Simulation summary

At the r2SCAN+U+rVV10 level, CrV16O41 [Pmm2] shows a mean electron mass of 6.40 electron masses.

At the r2SCAN level, La2Au5Al5 [Pmmm] shows a permittivity at 633 nm (ε1) of -4.3 and a permittivity at 633 nm (ε2) of 23.

According to r2SCAN, arsenopyrite-type RuAsS has an electron density of states mass of 1.9 m_e, an effective density of conduction states at 300 K of 6.4e+19 per cm³, a distance to the next conduction band of 0.06 eV, a hole mass of 1.2 m_e, a hole density of states mass of 2.7 m_e and an effective density of valence states at 300 K of 1.1e+20 per cm³.

According to r2SCAN+rVV10, MgH10As4O16 [P-1] has a volume of 10.2 Å³ per atom.

At the HSE06 level, AgAc<sub>4</sub>LiO<sub>8</sub> [Cmmm, No. 65] shows a calculated band gap of 1.78 eV.

According to r2SCAN+rVV10, RuTlCl<sub>6</sub> [R-3m, No. 166] has a calculated band gap of 0.76 eV.

According to r2SCAN+U, V<sub>4</sub>MnCoO<sub>12</sub> [P1, No. 1] has a bulk modulus of 59 GPa.

At the r2SCAN level, Mg<sub>2</sub>LaGe<sub>2</sub> [I4/mmm, No. 139] shows a unscreened plasma energy of free electrons of 4.67 eV, a least unscreened plasma energy over polarisations of 3.35 eV, a lowest plasmon of 13.72 eV, a sunlight absorbed by an opaque piece of 46 %, a daylight through a 10 nm film of 24 % and a width of hyperbolic range of 0.16 eV.

According to r2SCAN+rVV10 shifted to the HSE06 gap, Cs<sub>5</sub>AsP<sub>4</sub>S<sub>12</sub> [P4<sub>2</sub>/m, No. 84] has a refractive index at long wavelengths of 2.18, an electronic permittivity of 4.77, a refractive index at 589 nm of 2.31, a birefringence at long wavelengths of 0.060, a birefringence at 589 nm of 0.096 and a Abbe number of 12.

According to r2SCAN, Pd5Au6Sn [Immm] has a reflectance (450 nm) of 53 %, a reflectance (550 nm) of 59 %, a reflectance (633 nm) of 64 % and a reflectance (650 nm) of 65 %.

At the r2SCAN level, SnSb<sub>4</sub>O<sub>12</sub> [I4/mmm, No. 139] shows a shear modulus of 85.5 GPa, a Young's modulus of 218 GPa, a Poisson ratio of 0.28, a density of 6.11 g/cm³, a hydrostatic bulk modulus of 163 GPa and a universal anisotropy index of 1.5.

At the r2SCAN level, Ge1 Nb2 Si1 V2 [P4mm, #99] shows a nearest neighbours (V–Si) of 2.52 Å, a nearest neighbours (V–Ge) of 2.57 Å, a nearest neighbours (Nb–Si) of 2.62 Å and a nearest neighbours (Nb–Ge) of 2.64 Å.

According to r2SCAN+U, TiCr<sub>4</sub>La<sub>4</sub>BaO<sub>15</sub> [C2/c, No. 15] has an electrons per atom (filled shells, Cr 3d) of 4.1, a band centre from the valence band top (filled shells, Cr 3d) of -2.32 eV, an electrons per atom (filled shells, Ti 3d) of 1.9, a band centre from the valence band top (filled shells, Ti 3d) of -4.26 eV, an electrons per atom (filled shells, O 2p) of 4.9 and a band centre from the valence band top (filled shells, O 2p) of -3.18 eV.

According to r2SCAN+rVV10, BiBa<sub>2</sub>Sb [Amm2, No. 38] has a mean Bader charge (Ba) of 1.24 e, a mean Bader charge (Bi) of -1.22 e and a mean Bader charge (Sb) of -1.26 e.

At the r2SCAN level, SnTiAgS<sub>4</sub> [Imma, No. 74] shows a sizes of spin moments (with spin-orbit coupling, Ti) of 0.26 μB.

According to r2SCAN, Ag7PS6 [P213] has a mean electron mass of 0.24 electron masses.